H1 Rb2 Sb1 Zn1 (P2₁/m) by r2SCAN+rVV10 → mean electron mass 0.66 m_e
francium cerium copper selenide FrCe₂CuSe₄ (Cmcm) by r2SCAN+rVV10 → calculated band gap 0.58 eV
F1 Na2 Nb1 O3 (P4/nmm) by r2SCAN → distance to the next valence band 0.00 eV
As2 C2 Hf1 V3 (P3m1) by r2SCAN → shear modulus 131 GPa, Young's modulus 324 GPa, Poisson ratio 0.23, density 8.24 g/cm³, hydrostatic bulk modulus 203 GPa, universal anisotropy index 0.29
cesium gadolinium cadmium oxide CsGdCdO₃ (Cmcm) by r2SCAN shifted to the HSE06 gap → refractive index at long wavelengths 1.88, electronic permittivity 3.52, refractive index at 589 nm 1.92, birefringence at long wavelengths 0.111, birefringence at 589 nm 0.124, Abbe number 26
K3BiNp2Se6 (C2/m) by r2SCAN+rVV10 → mean Bader basin volume (K) 21.5 Å³, mean Bader basin volume (Bi) 24.1 Å³, mean Bader basin volume (Np) 22.5 Å³, mean Bader basin volume (Se) 38.3 Å³
C20H14Br4N6O6 (P-1) by r2SCAN+rVV10 → electron mass (along [1−11]) 19 m_e, electron mass (at 15° from [111]) 40 m_e
silver copper fluoride AgCu₃F₇ (C2/m) by r2SCAN+U → volume 12.3 Å³/atom
ZrFeSi (Pnma) by r2SCAN → mean spins with what they induce (Fe) 2.02 μB
Na3Cu2O4 (P21/c) by r2SCAN shifted to the HSE06 gap → calculated onset above band gap 0.14 eV, onset of direct absorption at 10 per μm 2.11 eV, direct absorption at 589 nm 10 per μm, efficiency of an ideal solar cell 0.5 μm thick by direct absorption 20.0 %
C₇H₁₀CuF₆NS₂ (C2/c) by r2SCAN + spin-orbit coupling → valence spin splitting 0.00 meV, valence spin splitting coefficient α 0.00 eV Å, conduction spin splitting 0.00 meV, conduction spin splitting coefficient α 0.00 eV Å
SrCa3GeSi3 (Pmm2) by r2SCAN → elastic constant (C44) 33.5 GPa, elastic constant (C55) 35.1 GPa, elastic constant (C66) 51.5 GPa
intermetallic Hf₆RuRh₅ (Cmmm) by r2SCAN → width of hyperbolic range 0.00 eV, mean interband ε2 from 800 to 2500 nm 19
K2BiSbS4 (P2/m) by r2SCAN+rVV10 → hole mass (along b) 0.99 m_e, hole mass (at 2° from a) 1.7 m_e, hole mass (at 2° from the normal to the ab plane) 27 m_e
CaYGe2 (Amm2) by r2SCAN → energy of formation -0.82 eV/atom
intermetallic Ba₄CaZn₅ (P4/mmm) by r2SCAN → elastic constant (C11) 40.8 GPa, elastic constant (C12) 16.2 GPa, elastic constant (C13) 15.0 GPa, elastic constant (C33) 46.8 GPa, elastic constant (C44) 15.5 GPa, elastic constant (C66) 21.4 GPa
NiAs-type MnSe (P63/mmc) by r2SCAN → net moment 0.00 μB/atom
MgPdZn2Ga (Cmcm) by r2SCAN → states at the Fermi level 0.23 per eV per atom
cesium lithium cerium fluoride Cs₂LiCeF₆ (Fm3̄m) by r2SCAN+U → site moments (Ce) 0.94 μB
intermetallic ZrWFe₄ (F4̄3m) by r2SCAN → permittivity at 633 nm (ε1) 0.68, permittivity at 633 nm (ε2) 31
intermetallic SrCo₂Zn₉ (I4₁/amd) by r2SCAN → resistivity times mean free path along worst axis 33.1 ×10⁻¹⁶ Ω m²
cesium titanium chloride CsTi₂Cl₇ (P2/c) by r2SCAN+U+rVV10 → elastic constant (C44) 15.4 GPa, elastic constant (C55) 13.8 GPa, elastic constant (C66) 12.0 GPa, elastic constant (C15) 1.1 GPa, elastic constant (C25) -2.6 GPa, elastic constant (C35) -3.6 GPa
Ag2 Hg1 Se3 Sn1 Te1 (Cm) by r2SCAN+rVV10 → states at the Fermi level per eV per atom of its element (Ag 4d) 0.004, states at the Fermi level per eV per atom of its element (Hg 5d) 0.001, states at the Fermi level per eV per atom of its element (Sn 5s) 0.00, states at the Fermi level per eV per atom of its element (Sn 5p) 0.00, states at the Fermi level per eV per atom of its element (Te 5s) 0.00, states at the Fermi level per eV per atom of its element (Te 5p) 0.014
intermetallic WRuIr₂ (Ama2) by r2SCAN → interband ε2 (3 eV) 39, interband ε2 (5 eV) 14